First-principles data

DD-r²SCAN predicts that a carbon–vacancy defect pair (C_{Si}–V_{O}) in alpha-quartz silica (spin state with total moment 0 μB for defect charge +2 and 1 μB for defect charge +1, metastable form of the defect at charge +2) (remark: one charge is never the lowest (negative U)) has a transition level above valence band (+2/+1) of 4.70 eV and a transition level below conduction band (+2/+1) of 5.88 eV.
r²SCAN+rVV10 on r²SCAN geometries gives an extra Ge atom in silicon-rich hydrogenated amorphous silicon nitride (SiN:H) with 13% H (mean over cells' lowest sites) (remark: not checked against measurements; the glass is a bond-switching model) a transition level above valence band (+2/0) of 0.06 eV.
r²SCAN-D4/SMD//B3LYP-D4 gives water attack facilitated by H3PO4(aq) on the SiN_x model cluster Si(NH2)(OH)2-NH2 with rupture of the Si–N bond (3 extra explicit H2O, [etchant] = 1 M, associative pathway) (remark: this method missed its lab check) a Gibbs energy of the third transition state relative to the separated reactants (Si-N breaks, 25 °C) of -43.4 kJ/mol.
r²SCAN+rVV10 gives the reaction CoCp(CO)2 → Co(C5H5)(CO)* + CO* (dissociative adsorption) on clean platinum (111) surface (cell cross-section 1.07 nm² parallel to the surface) (remark: not checked against measurements; its electronic state is in doubt) an adsorption energy before reaction (negative if bound) of -3.16 eV.
DFT-HSE06 gives H_i near the HfO2/InAs(001) interface with In termination (1.3 Å into the InAs from interface 1, the upper cation-terminated (001) face of InAs against HfO2, bonded to 1 O at charge +1, bonded to 1 O at charge -1, Fermi level at the VBM of InAs, against H2 molecules) (remark: one site in one model; the H stays a proton, with its electrons on the stack's own atoms; its depth differs with its charge; not checked against measurements) a formation energy (charge -1) of 0.67 eV.
DFT-r2SCAN predicts that a Ga atom (bonded to 4 O; 3.76 Å from the defect) at an O vacancy (charge 0; the missing O was bonded to 3 In and 1 Ga; nearest metals Ga at 1.5 Å, In at 2.0 Å, In at 2.4 Å, In at 2.5 Å and Ga at 3.5 Å) in indium gallium oxide (amorphous, 1 In per 1 Ga) (remark: such values missed their lab check; a learned potential made the glass) has a quadrupole coupling C_Q of ⁷¹Ga of 25.0 MHz and a field-gradient asymmetry η of 0.38.
r²SCAN+rVV10 gives SiH2(NEt2)2 adsorbed on amorphous Al2O3 with 7.2 F per nm² (molecular adsorption, coverage 0.45 nm⁻²) (remark: one small patch, and a learned potential made the glass; the surface is metastable, as it has a lower form) a net Bader charge on the adsorbate of 0.08 e and a vacuum level shift on adsorption of -0.94 eV.
DFT-HSE06 predicts that Hf on Ga's site next to a vacancy of Ga in beta-Ga2O3 (C2/m) (charge -1, spin 1/2, on the Ga site with 4 O at a mean 1.84 Å and the Ga site with 4 O at a mean 1.84 Å, about Cs symmetry, nucleus: Ga with 4 O at 1.83 to 1.86 Å, 4.28 Å from the atom with the most spin) (remark: this charge is never the stable one; the isotropic part lacks core polarization) has an isotropic ⁶⁹Ga hyperfine coupling a of -4.45 MHz and an axial ⁶⁹Ga hyperfine coupling b (A∥ = a + 2b) of 0.30 MHz.